Calculated properties

SCAN+rVV10 run on LuNi2B2C (space group I4/mmm), +0.5% uniaxial strain along [001] finished: volume = 10.3 A^3/atom
vdW-DF-cx run on Ge11C5 (space group P3m1) finished: computed energy gap = 0.00 eV
PBEsol+SOC run on ordered Si0.5Ge0.125Sn0.375 (space group Cm), -2% uniaxial strain along [100] finished: computed energy gap = 0.00 eV
r²SCAN run on SrP3 (space group C2/m) finished: formation energy per atom = -0.78 eV/atom